gallium arsenide, B_Ga–As_Ga center, charge +1, spin 1/2, about Cs symmetry, nucleus: As with 3 Ga at 2.46 to 2.47 Å and 1 As at 2.57 Å, 4.5 Å from the atom with the most spin by DD-PBE0 on HSE06 geometries → arsenic-75 quadrupolar coupling constant CQ 120 MHz, Voronoi spin population of the atom 0.193 electrons